First-principles data

G0W0 from r2SCAN (with r2SCAN's spin-orbit coupling added) predicts that Sr2BeSi2O7 [P-42_1m] has a calculated minimum direct band gap (G0W0+SOC) of 8.37 eV and a calculated direct QP gap minus fundamental QP gap (G_0W_0, SOC included) of 0.22 eV.
G0W0 from r2SCAN (with r2SCAN's spin-orbit coupling added) predicts that Ca3Al2Ge3O12 garnet has a calculated minimum direct band gap (G0W0+SOC) of 6.82 eV and a calculated direct QP gap minus fundamental QP gap (G_0W_0, SOC included) of 0.00 eV.
G0W0 from r2SCAN (with r2SCAN's spin-orbit coupling added) predicts that Ba2SbI [R-3m] has a calculated minimum direct band gap (G0W0+SOC) of 1.98 eV and a calculated direct QP gap minus fundamental QP gap (G_0W_0, SOC included) of 0.14 eV.
G0W0 from r2SCAN (with r2SCAN's spin-orbit coupling added) predicts that Pb2CdS3 [P-3m1] has a calculated minimum direct band gap (G0W0+SOC) of 1.12 eV and a calculated direct QP gap minus fundamental QP gap (G_0W_0, SOC included) of 0.00 eV.
G0W0 from r2SCAN (with r2SCAN's spin-orbit coupling added) predicts that GeSiO4 [Cmmm] has a calculated minimum direct band gap (G0W0+SOC) of 6.34 eV and a calculated direct QP gap minus fundamental QP gap (G_0W_0, SOC included) of 0.00 eV.
G0W0 from r2SCAN (with r2SCAN's spin-orbit coupling added) gives HgGe3Si4As2 [C2] a calculated minimum direct band gap (G0W0+SOC) of 1.25 eV and a calculated direct QP gap minus fundamental QP gap (G_0W_0, SOC included) of 0.24 eV.
G0W0 from r2SCAN (with r2SCAN's spin-orbit coupling added) predicts that Ca2SnGeTe4 [Pm] has a calculated minimum direct band gap (G0W0+SOC) of 0.97 eV and a calculated direct QP gap minus fundamental QP gap (G_0W_0, SOC included) of 0.00 eV.
G0W0 from r2SCAN (with r2SCAN's spin-orbit coupling added) predicts that Tl2ScInS4 [P-3m1] has a calculated minimum direct band gap (G0W0+SOC) of 2.79 eV and a calculated direct QP gap minus fundamental QP gap (G_0W_0, SOC included) of 1.54 eV.